Computed values

PET-OMat-S (machine-learned potential) predicts that the BrKO3 (11-20) surface (space group R3m, No. 160) (12.1 Å thick film) has a surface energy of 0.1 J/m2.
r2SCAN gives the (11-20) face of titanium niobium aluminum carbide Ti3NbAl2C2 (space group P3m1, No. 156) (6.1 Å thick film) (remark: doubtful: it includes the strain energy of another functional's geometry) a surface energy of 2.6 J/m2.
PBE predicts that the wurtzite GaP (10-10) surface (space group P6_3mc, No. 186) (9.9 Å thick film) (remark: doubtful: it includes the strain energy of another functional's geometry) has a surface energy of 0.6 J/m2. In experiments on GaP (F-43m), the surface energy is 0.94 J/m² ((110) face, fracture energy, fracture experiments).
vdW-DF-cx gives the (010) face of Ta-W compound TaW (space group Cmmm, No. 65) (6.9 Å thick film) (remark: doubtful: it includes the strain energy of another functional's geometry) a surface energy of 3.4 J/m2.
SevenNet-l3i5 (machine-learned potential) predicts that the (110) face of Pt-Pd compound Pt2Pd3 (space group Immm, No. 71) (9.1 Å thick film) has a surface energy of 1.1 J/m2.
PBEsol gives the hexagonal B2Re (10-10) surface (10.0 Å thick film) a surface energy of 3.6 J/m2.
LDA predicts that the (010) face of Mg-Cu compound Mg2Cu (space group Fddd, No. 70) (4.5 Å thick film) (remark: doubtful: it includes the strain energy of another functional's geometry) has a surface energy of 1.1 J/m2.
MACE-MPA-0 (machine-learned potential) predicts that the (100) face of Fe-Co-Ni compound FeCoNi (space group I4mm, No. 107) (4.9 Å thick film) has a surface energy of 2.4 J/m2.
PET-OMat-S (machine-learned potential) gives the (010) face of iron antimonide FeSb2 (space group Pnnm, No. 58) (13.0 Å thick film) a surface energy of 0.9 J/m2.
PBEsol gives the (100) surface of β-AlGaO3 (space group C2/m) (5.9 Å film) (remark: doubtful: it includes the strain energy of another functional's geometry) a surface energy of 0.8 J/m2.
PET-MAD-S 1.6 (machine-learned potential) predicts that the CGeSi2 (11-20) surface (space group R3m, No. 160) (8.4 Å thick film) (remark: doubtful: the cells may differ in a second way, such as a distortion that only some of them made, so their differences needn't come from the stated change) has a surface energy of 0.6 J/m2.
PBE gives the (100) surface of tetragonal LaOCl (space group P4/nmm) (4.1 Å film) (remark: doubtful: it includes the strain energy of another functional's geometry) a surface energy of 0.5 J/m2.
AM05 predicts that the (11-20) face of Ni-Pt compound NiPt (space group P-6m2, No. 187) (5.4 Å thick film) (remark: doubtful: it includes the strain energy of another functional's geometry) has a surface energy of 2.6 J/m2.
PBEsol gives the BCLa (100) surface (space group I4mm, No. 107) (9.9 Å thick film) a surface energy of 0.8 J/m2.
PBEsol predicts that the (100) face of manganese cobalt arsenide MnCoAs (space group Pmm2, No. 25) (8.8 Å thick film) has a surface energy of 1.6 J/m2.
PBE predicts that the (100) face of iron cobalt silicide FeCoSi2 (space group P2_1, No. 4) (4.4 Å thick film) has a surface energy of 2.1 J/m2.
PBEsol gives the (100) face of Ni-Fe compound NiFe (space group C2, No. 5) (6.0 Å thick film) a surface energy of 2.4 J/m2.
PBE gives the ordered NiGe0.5Si0.5 (100) surface (space group Pmn2_1, No. 31) (8.4 Å thick film) (remark: doubtful: it includes the strain energy of another functional's geometry) a surface energy of 1.8 J/m2.
PBEsol gives the ordered CdS0.4Se0.4Te0.2 (100) surface (space group Imm2, No. 44) (8.6 Å thick film) a surface energy of 0.3 J/m2.
MACE-MPA-0 (machine-learned potential) predicts that the (100) face of gallium aluminum nitride GaAl2N3 (space group Cmc2_1, No. 36) (14.1 Å thick film) has a surface energy of 2.1 J/m2.
PET-OMat-S (machine-learned potential) predicts that the (11-20) surface of theta-TaN (space group P-6m2) (13.2 Å film) has a surface energy of 2.6 J/m2.
PBE predicts that the (100) face of gallium antimonide GaSb (space group I-4m2, No. 119) (16.4 Å thick film) has a surface energy of 0.3 J/m2.
PBEsol gives the (11-20) surface of δ-WN (space group P-6m2) (8.5 Å film) a surface energy of 2.1 J/m2.
optB88-vdW predicts that the (11-20) face of indium gallium phosphide In2GaP3 (space group P3m1, No. 156) (4.1 Å thick film) (remark: doubtful: it includes the strain energy of another functional's geometry) has a surface energy of 0.7 J/m2.